First-principles data

formula	symmetry	functional	result
NbS2	R-3m	GFN1-xTB (tight binding)	electronic DOS in a window of about ±0.2 eV centered on the Fermi energy 1.083 states/eV per atom; Fermi-surface average of v_F 1.956 10⁵ m/s
CaPbTe2	P4/mmm	DFT (PBEsol)	formation enthalpy -1.01 eV/atom
Li2YO6I	R-3	mBJ	effective mass of electrons 0.92 m₀
Ag2AlF5	Immm	DFT (PBEsol)	static k value 7.8